An O atom (neighbours Ga at 1.82 Å (which has 4 O), Ga at 1.87 Å (5 O), Ga at 2.03 Å (5 O); 2.81 Å from the defect) at an O vacancy (charge 0; the missing O was bonded to 1 In and 2 Ga; nearest metals Ga at 1.8 Å, In at 1.8 Å, Ga at 2.6 Å, Ga at 3.3 Å and Ga at 3.3 Å) in amorphous In-Ga-Zn-O (In:Ga:Zn = 1:4:1) was studied in r2SCAN with a full core hole (remark: such values missed their lab check; a learned potential made the glass), where its shift of the onset of the O K-edge absorption (relative to the same atom without the defect) equals -0.20 eV and its shift of the centroid of the O K-edge absorption (relative to the same atom without the defect) equals 0.02 eV.
An O atom (of a hydroxyl; neighbours Ga at 2.11 Å (which has 6 O), In at 2.18 Å (6 O), In at 2.51 Å (6 O); H at 1.008 Å; 1.01 Å from the defect) at interstitial H (charge +1; as a hydroxyl; nearest metals Ga at 2.5 Å, In at 2.5 Å, In at 2.6 Å, Ga at 2.7 Å and In at 2.8 Å) in amorphous In-Ga-Zn-O (In:Ga:Zn = 4:2:3) was studied in r2SCAN with half a core hole (remark: such values missed their lab check; a learned potential made the glass), where its shift of the onset of the O K-edge absorption (relative to the same atom without the defect) equals 1.47 eV and its shift of the centroid of the O K-edge absorption (relative to the same atom without the defect) equals 1.32 eV.
Within r2SCAN with a full core hole, an O atom (neighbours Ga at 1.87 Å (which has 5 O), In at 2.09 Å (5 O), In at 2.12 Å (5 O); 2.28 Å from the defect) at an O vacancy (charge +2; the missing O was bonded to 2 In and 2 Ga; nearest metals Ga at 2.0 Å, Ga at 2.1 Å, In at 2.4 Å, In at 2.5 Å and Ga at 3.2 Å) in a-In-Ga-O (cation ratio In:Ga = 1:1) (remark: such values missed their lab check; a learned potential made the glass) is found to have a shift of the onset of the O K-edge absorption (relative to the same atom without the defect) of 0.39 eV and a shift of the centroid of the O K-edge absorption (relative to the same atom without the defect) of -0.08 eV.
An O atom (of a hydroxyl; neighbours In at 2.19 Å (which has 6 O), In at 2.20 Å (6 O), In at 2.32 Å (5 O); H at 1.005 Å; 1.01 Å from the defect) at interstitial H (charge +1; as a hydroxyl; nearest metals Ga at 2.6 Å, Zn at 2.6 Å, In at 2.7 Å, In at 2.7 Å and In at 2.7 Å) in amorphous In-Ga-Zn-O (In:Ga:Zn = 2:3:1) was studied in r2SCAN with half a core hole (remark: such values missed their lab check; a learned potential made the glass; the structure isn't a minimum in HSE06; includes a lasting rearrangement of the glass), where its shift of the onset of the O K-edge absorption (relative to the same atom without the defect) equals 1.84 eV and its shift of the centroid of the O K-edge absorption (relative to the same atom without the defect) equals 1.48 eV.